Simulation summary

- monoclinic Ni₅Sb₄O₁₅ in P2₁: hybrid DFT (HSE06) theoretical band-gap energy 2.29 eV